Simulation summary

We ran DFT (r2SCAN) on Br at the Se position (site 1 of 6) in trigonal HfZrSnSe6 [P3m1, No. 156] (1 out of 24) (remark: doubtful: it includes the strain energy of another functional's geometry) and found that its substitutional energy is -0.30 eV.
We ran PBE0@PBE on MgCd2ZnTe4 [Cm] and found that its computed direct gap Eg,dir is 2.427 eV.
We ran DFT-PBEsol on KNaAlGaTe4 [I222] and found that its formation energy from the elements is -0.66 eV/atom.
When a neutral vacancy on the Si sublattice (4-fold site) in monoclinic SiC [C2/m, No. 12] (48-atom host supercell) is calculated with DFT (r2SCAN), the maximum host-atom displacement is 0.457 angstrom.
We ran DFT-PBE on the (100) surface of orthorhombic HfGeO4 [Cmmm, No. 65] (thickness t = 6.5 Å) (remark: doubtful: it includes the strain energy of another functional's geometry) and found that its surface energy γ is 0.58 J/m².
We ran DFT (r2SCAN) on the (100) surface of Y2BiO2 [I4/mmm] (7.8 Å film) and found that its surface energy γ is 1.05 J/m².
We ran DFT (LDA) on orthorhombic SrCaGe [Pnma, No. 62] and found that its computed widest DOS gap near the Fermi level EF is 0.398 eV and its computed occupied-unoccupied gap is 0.398 eV.
When the (111) surface of diamond cubic Si (slab thickness 9.5 Å, H-passivated) is calculated with DFT-PBE, the distance between the slab's top and bottom atomic planes, not counting H is 7.037 angstrom and the d_min (non-H atoms only) is 2.358 angstrom.
We ran DFT (LDA) on the (111) surface of L12 ScIn3 [Pm-3m, No. 221] (thickness t = 7.7 Å) and found that its computed bandgap is 0.00 eV.
When the (001) surface of Cs2Se [Pnma] (16.0 Å film) is calculated with DFT-PBEsol, the ionisation energy is 2.90 eV.
We ran PET-OMAD-S (machine-learned potential) on TiSnTaS6 [R3] (remark: doubtful: it includes the strain energy of another functional's geometry) and found that its formation energy from the elements is -0.92 eV/atom.
We ran DFT-PBEsol on N substituting for O (site 3 of 3) in TiV3O8 [Cmmm] (1 in 16) and found that its density of electronic states g(E) within roughly 0.4 eV on either side of the Fermi level is 0.407 states/eV per atom, its spin polarization near the Fermi level is 67.28 %, its net spin magnetisation per cell is 4.999 μ_B and its highest spin moment of any atom is 0.866 μ_B.